Simulation summary

We ran PBEsol on HSE06 geometries on a vanadium substitutional on silicon next to hydrogen in an interstitial position in 4H-silicon carbide (4H polytype, charge -1, spin 1/2, on the hexagonal site of Si, about Cs symmetry, nucleus: C with 3 Si at 1.85 to 1.88 Å and 1 V at 1.97 Å, 1.97 Å from the atom with the most spin) (remark: a mean over unlike nuclei or directions) and found that its isotropic ¹³C hyperfine coupling a is -12.4 MHz, its axial ¹³C hyperfine coupling b (A∥ = a + 2b) is 0.16 MHz and its net spin on the atom (in its Voronoi cell) is -0.014 electrons.